{"compound": "wurtzite GaN with Gd on 33.3% of the cation sites", "system": "(0001) film at -2% biaxial strain, one quasi-random Ga32Gd16N48 cell", "method": "r²SCAN+rVV10", "mean in-plane stress (positive if tensile) [GPa]": -4.6}